DFT results

crystal, case, method, remark, thermodynamic charge-state transition energy (+1/-1) measured from the valence band top of amorphous In2O3 [eV]
interstitial H near the a-HfO2/a-In2O3 interface, "site in a-In2O3 at 3.2 Å from interface no. 1, bound to 1 O in the +1 state and to 1 In in the -1 state", TASK, one site in one model; one charge is only metastable; not converged with the cell's size; the same calculation in HSE06 missed its lab check, 3.01